Computed values

With r²SCAN+U+rVV10, we obtain for potassium iron chloride (KFe₃Cl₁₂) (R3c) a states at the Fermi level of 0.35 per eV per atom.
With r2SCAN meta-GGA, we obtain for MnIrZn2 (Fm-3m) a states at the Fermi level of 0.25 per eV per atom.
With r²SCAN+rVV10, we obtain for lithium tin iodide (LiSn₃I₈) (R3̄m) a states at the Fermi level of 0.74 per eV per atom.
With r²SCAN+rVV10, we obtain for Ag2RhBr6 (P-31m) a states at the Fermi level of 0.84 per eV per atom.
With r2SCAN meta-GGA, we obtain for intermetallic Hf₂Cu₂Sn (Cmmm) a states at the Fermi level of 0.72 per eV per atom.
Calculations on lanthanum silver iridium oxide (LaAg₂IrO₆) (P2₁/c) with r2SCAN meta-GGA yield a states at the Fermi level of 0.40 per eV per atom.
Calculations on strontium silver aluminum germanide (Sr₂AgAl₄Ge₃) (P4̄m2) with r2SCAN meta-GGA yield a states at the Fermi level of 0.28 per eV per atom.
Calculations on intermetallic Rh₄Pt₄In (I4/mmm) with r2SCAN meta-GGA yield a states at the Fermi level of 1.29 per eV per atom.
Calculations on strontium palladium tin germanide (Sr₃PdSn₃Ge₂) (P6̄2m) with r2SCAN meta-GGA yield a states at the Fermi level of 0.35 per eV per atom.
Calculations on titanium iron germanide (Ti₂Fe₃Ge) (P6₃/mmc) with r2SCAN meta-GGA yield a states at the Fermi level of 0.38 per eV per atom.
Calculations on praseodymium manganese silicide (PrMnSi₂) (Cmcm) with r2SCAN meta-GGA yield a states at the Fermi level of 0.32 per eV per atom.
Calculations on intermetallic Ca₃Cu₂In₇ (R3̄m) with r2SCAN meta-GGA yield a states at the Fermi level of 0.36 per eV per atom.